Q: What does r2SCAN meta-GGA give for SmCr2Si2 (I4/mmm, tetragonal)?
A: The L* (CIELAB colour) is 77, the CIELAB a* (+ red, − green) is 2, the b* value is 7 and the CIELAB chroma is 8.

Q: What does HSE06 hybrid DFT give for Sr2InUO6 (P2_1/c, monoclinic)?
A: The largest sphere-integrated U moment magnitude is 0.88 Bohr magnetons.